DFT results

According to transition-state theory on rev-vdW-DF2//r2SCAN+rVV10, (cyclopentadienyl)tris(dimethylamido)hafnium adsorbed on a full inhibitor layer of 3-hexyne (bound by hexyne → C6H9* + ½ H2; 3.4 per nm²) on bare W(110) (1.48 nm² cell) (remark: not checked against measurements; with estimated vibrations) has a log10 of the molecular desorption rate constant in s⁻¹ at 150 °C of 12.0.
At the transition-state theory on HSE06-D3(BJ)//r2SCAN+rVV10 level, an inhibitor layer of diethyl sulfide (bound by Et2S → Et2S*) on OH-terminated amorphous HfO2 (6.7 OH nm⁻²) (1.19 nm² cell, 0.8 molecules per nm²) (remark: r2SCAN+rVV10 missed its lab check on layers' densities and losses; one patch of a glass that a learned potential made; this layer may not form) shows a log10 of the molecular desorption rate constant in s⁻¹ at 150 °C of 2.0, a log10 of the molecular desorption rate constant in s⁻¹ at 250 °C of 4.8, a log10 of the molecular desorption rate constant in s⁻¹ at 350 °C of 6.7 and a log10 of the molecular desorption rate constant in s⁻¹ at 450 °C of 8.1.